Q: What does DFT (PBEsol) give for a neutral germanium vacancy (V_Ge) in Na₂CdGeO₄ (I4̄, #82) (40-atom cell, from the pure elements)?
A: The defect formation enthalpy ΔHf is 11.51 eV.